Computed values

## amorphous phase of In-Ga-Zn-O with 2:1:3 cation stoichiometry, Ga atom (bonded to 4 O; 3.74 Å from the defect) at an O vacancy (charge +2; the missing O was bonded to 2 In and 1 Zn; nearest metals Zn at 2.3 Å, In at 2.3 Å, In at 2.8 Å, In at 3.1 Å and In at 3.2 Å)
r²SCAN results
remark: such values missed their lab check; a learned potential made the glass
quadrupole interaction constant C_Q of the ⁷¹Ga nucleus: -13.6 MHz
quadrupolar asymmetry parameter ηQ: 0.80

## OsAl [Pm-3m], free-standing 1.17 nm diameter [100] nanowire, 24 atoms per repeat, as Al12Os12
r²SCAN results
remark: magnetic here, unlike the bulk, perhaps spuriously; functionals differ widely on its moments
max. site magnetic moment: 0.60 μ_B
minimum local magnetic moment (negative if antiparallel to the largest): -0.46 μ_B
sum of local magnetic moments per 24-atom cell: 1.67 μ_B

## bare Ta(110), reaction Ti(NMe2)4 → Ti(NMe2)3* + NMe2* (dissociative adsorption), 1.23 nm² cell
RPBE//r²SCAN+rVV10 results
remark: not checked against measurements; its electronic state is in doubt
energy of adsorption before reaction, with negative values for bound states: 0.04 eV
overall reaction energy, from the separated reactants to the product: 0.39 eV

## gaseous MgCl(OtBu), name: (tert-butoxo)chloromagnesium
binary-encounter-Bethe (BEB) theory on G0W0 levels//ωB97X-D3(BJ) results
remark: not checked against measurements
Maxwellian electron-impact ionization rate coefficient at Te = 2 eV: 4.1e-16 m³/s
Maxwellian electron-impact ionization rate coefficient at Te = 3 eV: 3.7e-15 m³/s
Maxwellian electron-impact ionization rate coefficient at Te = 5 eV: 2.6e-14 m³/s
Maxwellian electron-impact ionization rate coefficient at Te = 10 eV: 1.4e-13 m³/s

## TiB₂ (titanium diboride) [P6/mmm], AlB2-type structure, in shear on (10-10) along [-12-10], other stresses relaxed
RPBE results
remark: not checked against measurements
engineering shear strain γ at the ideal shear strength: 28 %

## amorphous phase of In-Ga-Zn-O with 4:1:1 cation stoichiometry, 13 O atoms (those within 4 Å of the defect) at an O vacancy holding one H (charge +1; as H on metal; the missing O was bonded to 4 In; nearest metals In at 2.1 Å, In at 2.2 Å, In at 2.3 Å, In at 2.8 Å and In at 3.8 Å)
r²SCAN results
remark: not checked against measurements; a learned potential made the glass; without the cell's charged background, about 0.2 eV higher per unit of positive charge
average initial-state O 1s core-level binding energy shift relative to the same atoms in the defect-free structure: 0.11 eV

## saddle-point configuration for an inward F hop at the Si-terminated IrSi(011) surface, axes b < a < c, 1.3 F atoms/nm², between its most stable site up to 2.15 Å deep and that 2.15 to 4.3 Å deep
rev-vdW-DF2 results
remark: a whole plane shifted sideways, so it may depend on the slab's size
lower transverse-mode frequency of fluorine in the rigid-lattice approximation: 380 cm-1
frozen-host vibration frequency of the fluorine atom for the harder of its two modes transverse to the path: 434 cm-1

## initially bare CoSi2(111), ending in a Si-Co-Si trilayer, after adsorbing 3.6 Br per nm², removal of one surface atom as CoBr3(g), 1.10 nm² cell
r²SCAN+rVV10 results
remark: not checked against measurements; an upper bound
E_rem, lowest value among the sites found, any ligands sourced from the surface: 5.63 eV

## zinc-blende gallium(III) arsenide [F-43m], Si_Ga–v_Ga complex, charge -1, spin 1/2, about C1 symmetry, nucleus: As with 4 Ga at 2.45 to 2.48 Å, 4.08 Å from the atom with the most spin
HSE results
spin density integrated over the atom's Voronoi cell: 0.042 electrons
atomic s spin population ρs (PAW sphere): 0.001 electrons
p contribution to the site's PAW-sphere spin magnetisation: 0.025 electrons

## reaction Ni(iPr-amd)2(g) + Al(CH3)3(g) → NiAl(s) + HiPr-amd(g) + CH3CHCH2(g) + 5/3 CH3CCH(g) + CH3CN(g) + HCN(g) + 25/6 H2(g), HiPr-amd: N,N'-diisopropylacetamidine, iPr-amd: N,N'-diisopropylacetamidinate
optB88-vdW//rev-vdW-DF2 results
remark: this method missed its lab check, putting depositions too far uphill
reaction energy from total electronic energies: 5.97 eV
free energy change of the reaction at 200 °C, 1 bar of each gas: -0.53 eV
free energy change of the reaction at 300 °C, 1 bar of each gas: -1.65 eV
free energy change of the reaction at 400 °C, 1 bar of each gas: -2.77 eV

## ZnO(0001) (wurtzite, hydroxylated, 5.6 bridging OH/nm²), surface Zn atom (bonded to 3 O, and to N of the adsorbate; 1.1 Å below the adsorbate-free surface's top heavy atom; one of 2 alike) beside the adsorbed product of the step O-H* + ZrCp(NMe2)3 → O-Zr(C5H5)(NMe2)2* + HNMe2, coverage 0.92 per nm²
HSE06 ΔSCF on r²SCAN+rVV10 geometries results
remark: its lab check passed, but had no case like this; the slab has an unscreened polarization field; the slab's own field lowers the top's lines by roughly 0.2 eV against the substrate's; its calibration, in a metal, may not carry over; the product may have lower forms
Zn 2p3/2 core-level binding energy (CLBE, from the surface's pre-adsorption vacuum level, aligned to one measured peak): 1024.13 eV

## nitrogen in place of oxygen close to where SiO₂ meets the polar surfaces of the 4H polytype of SiC, 0.9 Å into the amorphous SiO2 from interface 1, the Si face, (0001), of 4H-SiC against SiO2, at a site bonded to 2 Si
HSE results
remark: one site in one model; its rebonding leaves an atom further out short of a bond; not converged with the cell's size; this method missed its lab check
U_eff (q = +1): 0.27 eV

## am-HfO₂ with a surface OH concentration of 6.7 per nm², intact adsorbed SiMe2Cl2, coverage 0.84 per nm²
r²SCAN on r²SCAN+rVV10 geometries results
remark: one small patch, and a learned potential made the glass; at best metastable, as a reacted form is lower; a bond of the surface opens
change in vacuum level on adsorption (after minus before): 0.30 eV

## homogeneous gas reaction in which WO(CH₃)₃F and Al(CH₃)₃ swap ligands to yield WO(CH₃)₄ and Al(CH₃)₂F
PW6B95-D3(BJ)//ωB97X-D3(BJ) results
remark: not checked against measurements
ΔH_rxn at 298 K: 1.2 kJ mol⁻¹

## CN* → C* + N* on C-precovered Mo(321) (9.0 C atoms/nm²), 1.11 nm² cell
rev-vdW-DF2 results
remark: not checked against measurements; the surface itself rearranges; the search may have missed a lower arrangement of the layer; may include a further rebuilding of the surface
energy of reaction with all species adsorbed separately: -0.71 eV

## Ti interstitial defect in hydrogenated amorphous silicon nitride with excess Si (SiN:H, 13 at.% H), charge 0, mean over cells
DD-PBE0 on r²SCAN geometries results
remark: not checked against measurements; the glass is a bond-switching model; an electronic state is unsure; a lower path may be missing
activation barrier for moving 10 Å from the ground-state site: 3.46 eV